Computed values

MS-B86bl predicts that TiNbAlN in P-6m2 has a mean density of states in a window of roughly ±0.2 eV centred on EF of 0.442 states/eV per atom.

GGA-PBEsol predicts that MgZnCdSSe2 in Cc has a hole effective mass (harmonic mean over directions) of 0.399 m₀, a G_VRH of 19.13 GPa, a VRH-averaged elastic modulus E of 51.65 GPa, a frequency of the highest optical mode at Γ in the computed cell of 339.1 cm⁻¹, a formation energy referenced to the Cmc21 phases of MgCd2SSe2 and MgZn2SSe2 of 0.532 meV/atom and a VRH Poisson's ratio of 0.350.

GGA-PBEsol gives ordered GeAs0.25P0.75 in I4mm (under 9 GPa) a mean density of states in a window of roughly ±0.2 eV centred on EF of 0.202 states/eV per atom.

r²SCAN gives Sc2SSe2 in Immm ((001)-plane biaxial strain: +3%) a longest S–neighbour distance in the first coordination sphere of 2.633 angstrom and an out-of-plane strain normal to (001) of -1.718 %.

HSE predicts that Al4AsS3 in I4/mmm (uniaxial strain ε = +3.6% along [001]) has a volume per atom of 17.5 Å³/atom.

GGA-PBEsol predicts that InGa4N3As2 in R3m has a lowest zone-centre optic mode frequency (negative when imaginary) of 37.94 cm⁻¹.

PET-OMat-S (machine-learned potential) predicts that Au2PdInSb in P3m1 (remark: without LO-TO splitting) has a highest optical phonon frequency at Γ of 147 cm⁻¹.

AK13 predicts that NaAgTe in F-43m has a calculated smallest direct gap of 1.865 eV.

HSE predicts that MgCd2Zn2Te5 in R3m has a calculated smallest direct gap of 1.886 eV.

HSE predicts that Ag2CuAsO4 in P1 has a calculated smallest direct gap of 1.562 eV and a hole effective mass (harmonic mean over directions) of 2.672 m₀.

DD-r2SCANH gives KCaBr3 in Cmcm (-2.25% biaxial strain in the (001) plane) a calculated smallest direct gap of 7.438 eV.

BEEF-vdW gives Au3Li in P4/mmm (fixed Au3Zn cell) (remark: doubtful) a mean Fermi velocity ⟨vF⟩ of 9.423 10⁵ m/s.